DFT results

spinel Rh2CuS4 (r2SCAN structure) was studied in LAK + Boltzmann transport with a constant mean free path (remark: the same calculation in r2SCAN missed its lab check; the mean Hall coefficient's sign depends on the scattering that is assumed), where its 295 K Hall concentration (unsigned, from the mean Hall coefficient) equals 32.9 ×10²² cm⁻³ and its Hall mobility per nanometre of carrier mean free path (T = 295 K) equals 0.0733 cm² V⁻¹ s⁻¹.
Within ωB97X-D3(BJ), the transition state of the gas-phase silylation Rh(hfac)(CO)2 + Si2H6 → Rh(SiH3)(CO)2 + SiH3OC(CF3)(CHC(CF3)(O)) (singlet path, step 1 of 2; hfac: hexafluoroacetylacetonate) is found to have a d(Rh–O) for the bond broken by the reaction of 2.06 angstrom, a Mayer bond index of the Rh-O bond that the reaction cleaves of 0.69, a length of the silicon–silicon bond that breaks during the reaction of 2.44 angstrom, a Mayer bond order of the Si-Si bond cleaved in the reaction of 0.74, a distance between the Rh and Si atoms that become bonded in the reaction of 2.63 angstrom and a Mayer bond order (MBO) of the Rh–Si bond created during the reaction of 0.40.
Within harmonic transition-state theory on optB88-vdW//rev-vdW-DF2, the reaction Ru(dmpd)2* + H* → Ru(dmpd)* + Hdmpd* on Ru(10-15) (Hdmpd: 2,4-dimethyl-1,3-pentadiene, dmpd: 2,4-dimethylpentadienyl) (remark: the same calculation in rev-vdW-DF2 missed its lab check on barriers; only an estimate, as no saddle converged) is found to have a log10 k_fwd (s⁻¹ per site, unit coverages) at 200 °C of -2.2, a log10 k_fwd (s⁻¹ per site, unit coverages) at 300 °C of 0.5, a log10 k_fwd (s⁻¹ per site, unit coverages) at 400 °C of 2.5 and a log10 of the backward rate constant in site⁻¹ s⁻¹ at 300 °C and unit coverages of -14.9.
Within LAK on r2SCAN geometries, an O atom (bonded to 3 Ga; 3.71 Å from the defect) at interstitial H (charge +1; as a hydroxyl; nearest metals Ga at 2.3 Å, In at 2.5 Å, In at 2.5 Å, Ga at 2.7 Å and Ga at 2.9 Å) in amorphous In-Ga mixed oxide with a molar In-to-Ga ratio of 1:2 (remark: such values missed their lab check; a learned potential made the glass) is found to have a ¹⁷O C_Q of 5.19 MHz.
the decomposition step of surface-bound cyclic C(CH2CH3)CH2CH2CH2CH to cyclic C(CH2CH3)CH2CH2CHCH plus adsorbed H on Ni(111) was studied in rev-vdW-DF2 (remark: this method missed its lab check), where its transition-state energy relative to the adsorbed reactant equals 0.30 eV and its Ea,app (from the gas-phase reactant) equals -0.78 eV.
The reaction Si-CH3 + NH3 → Si-NH2 + CH4 of one molecule with one Si-CH3 bond in Si30C10O55H30 supercell representing OSG (SiCOH) with 1 terminal methyl per 3 Si (at one 1.83 Å bond picked for a low product, with the attacked Si bonded to 3 O and 1 C, and the leaving C to 3 H and 1 Si at angles of 109°, 112° and 113° to the bond, with the molecule beside it, before it reacts) was studied in r2SCAN+rVV10 (remark: the glass is a bond-switching model), where its Bader charge on the attacked Si atom equals 3.15 e, its atoms-in-molecules (AIM) net charge of the leaving carbon equals -0.69 e, its partial charge (Bader) on the molecule's N equals -1.32 e and its Bader charge of the transferred hydrogen equals 0.46 e.
Within r²SCAN, In-deficient site (V_In) with added H close to the a-HfO2/a-In2O3 interface (3.0 Å into the amorphous In2O3 from interface 1) (remark: one site in one model; the glass itself may hold the carrier; includes a wider rearrangement of the stack; the same calculation in HSE06 missed its lab check) is found to have a (+4/-1) charge transition level above the VBM of amorphous In2O3 of 0.15 eV and a (-1/-2) charge transition level above the VBM of amorphous In2O3 of 0.64 eV.
Within LAK + Landauer transport, the MnP-type NiSi(010) / about 5 Å of melt-quenched TiN / MnP-type NiSi(010) junction (the lowest in energy of 3 small samples, listed from the bottom up, close-packed rows parallel) (remark: the same calculation in r2SCAN missed its lab check on sharp joins of pure metals; a learned potential made the glass; the film has reacted with the leads) is found to have an area-normalized resistance of 4.43 fΩ m², a mean electron reflectivity of 71.3 % and a G/A (Landauer) of 0.1612 ×10¹⁵ S/m².